[GGA-PBE] hexagonal Tl3La5 (P6_3/mcm, #193): calculated E_g = 0.00 eV
[HSE06 defect energies in mass-action equilibrium] Cu2O, doped with 10^18.5 cm⁻³ Na and 10^20.5 cm⁻³ Ag, grown at 950 °C with anion share 1: decimal logarithm of the compensation charge density in cm⁻³ = 14.65
[r2SCAN meta-GGA] K3Na(SO4)2 (P-3m1): self-trapped hole (STH) binding energy = 1.13 eV, depth of the in-gap state of the self-trapped hole = 2.63 eV
[HSE06 hybrid DFT] rhombohedral Ba6TeO12 (R-3, #148): calculated lowest direct bandgap = 3.94 eV
[r2SCAN meta-GGA] orthorhombic NiSrSi2 (Cmcm, #63): magnetic moment = 0.00 μ_B/atom
[BEEF-vdW] Y3PdAg2In3 (P-62m): V/N = 23.5 Å3/atom
[r2SCAN+rVV10] antiperovskite AlLa3N(211) surface (Pm-3m, #221): surface formation energy = 1.18 J m-2
[r2SCAN+rVV10] orthorhombic LaPb3O4I(010) surface (Cmcm, #63): ionisation energy I at the semilocal level = 4.54 eV, CBM depth below vacuum (semi-local functional) = 1.93 eV